Simulation summary

(111)-oriented cubic europous fluoride surface, film thickness 6.6 Å
functional: GGA-PBEsol
E_vac − E_CBM: 1.81 eV

fcc titanium
functional: GGA-PBEsol
average DOS within approximately ±0.4 eV of the Fermi level: 1.629 states/eV per atom

ordered Zr0.75Ti0.25N (#221), neutral titanium-on-zirconium antisite, 32-atom host supercell
functional: GGA-PBEsol
average DOS within approximately ±0.4 eV of the Fermi level: 0.380 states/eV per atom

ScGe2SbS5 (P3m1)
functional: rVV10
V/N: 22.2 A^3/atom